crystal; space group; theory; result
rhombohedral B2Te3O12; No. 166; HSE06; volume 16 Å³ per atom
tetragonal Th2PaP4; No. 122; r2SCAN; volume 22 Å³ per atom
orthorhombic Ba2Y2O5; No. 62; r2SCAN; "shear modulus 43 GPa; Young's modulus 110 GPa"
rhombohedral TiTa4C5; No. 166; r2SCAN; volume 11 Å³ per atom